First-principles data

diamond cubic Si (Fd-3m), Se on Si's site next to interstitial H, charge 0, spin 1/2, about C3v symmetry, nucleus: Si with 4 Si at 2.36 Å, 5.86 Å from the atom with the most spin, mean of 6 alike
functional: HSE06
remark: the cell is far too small for this state; the isotropic part lacks core polarization
²⁹Si principal hyperfine coupling constant (smallest in magnitude): -15.4 MHz
²⁹Si hyperfine parameter A2 (principal values ordered by magnitude): -15.8 MHz
²⁹Si HF tensor principal value Aii (largest in magnitude): -17.2 MHz

zinc-blende Si₀.₅Ge₀.₅, Hg atom occupying a Si lattice site (Hg_Si), an ordered alloy, charge 0, spin 1, about C3v symmetry, nucleus: Si with 4 Ge at 2.36 to 2.41 Å, 2.36 Å from the atom with the most spin, mean of 3 alike
functional: HSE06
remark: the ground state is unsure; the isotropic part lacks core polarization
²⁹Si principal hyperfine coupling constant (smallest in magnitude): 2.67 MHz
²⁹Si hyperfine parameter A2 (principal values ordered by magnitude): 4.01 MHz
²⁹Si HF tensor principal value Aii (largest in magnitude): 4.86 MHz

4H-SiC (P63mc), Ta on Si's site, 4H polytype, charge 0, spin 1/2, on the quasi-cubic site of Si, about C1 symmetry, nucleus: Si with 4 C at 1.87 to 1.90 Å, 3.21 Å from the atom with the most spin
functional: HSE06
remark: not fully relaxed; the isotropic part lacks core polarization
²⁹Si principal hyperfine coupling constant (smallest in magnitude): -63.2 MHz
²⁹Si hyperfine parameter A2 (principal values ordered by magnitude): -63.8 MHz
²⁹Si HF tensor principal value Aii (largest in magnitude): -71.7 MHz

HfSiO4 (I41/amd), B on Si's site next to N on O's site, charge -1, spin 1/2, about Cs symmetry, nucleus: Si with 4 O at 1.62 to 1.63 Å, 4.12 Å from the atom with the most spin
functional: HSE06
remark: the isotropic part lacks core polarization
²⁹Si principal hyperfine coupling constant (smallest in magnitude): 0.61 MHz
²⁹Si hyperfine parameter A2 (principal values ordered by magnitude): 1.15 MHz
²⁹Si HF tensor principal value Aii (largest in magnitude): 1.27 MHz

β-N₄Si₃, Si–Ti complex (Si_N–Ti_Si), charge +3, spin 1, on the N site with 3 Si at a mean 1.74 Å, about Cs symmetry, nucleus: Si with 4 N at 1.67 to 1.88 Å and 1 Si at 2.50 Å, 2.95 Å from the atom with the most spin
functional: HSE06
remark: the isotropic part lacks core polarization
²⁹Si principal hyperfine coupling constant (smallest in magnitude): -3.34 MHz
²⁹Si hyperfine parameter A2 (principal values ordered by magnitude): -3.34 MHz
²⁹Si HF tensor principal value Aii (largest in magnitude): -4.60 MHz